{"formula": "trigonal NiCu₂V₁₈P₃", "sg": "P3, #143", "xc": "r2SCAN+rVV10", "remark": "doubtful: it includes the strain energy of another functional's geometry", "energy of mixing from V6NiP and V6CuP in the P3 structure [meV/atom]": 0.548}